Compound, Space group, Method, Result
tetragonal SrZrRu3Sn2, No. 129, r2SCAN+rVV10, shear modulus 47 GPa; E-modulus 122 GPa
orthorhombic B2O3(001) slab, No. 63, DFT (r2SCAN), E_vac − E_VBM 7.50 eV
rhombohedral Ni9Pt7(0001) slab, No. 166, DFT (r2SCAN), surface energy 1.64 J/m2
monoclinic Ag2Te2S(310) slab, No. 12, r2SCAN+rVV10, work function 5.04 eV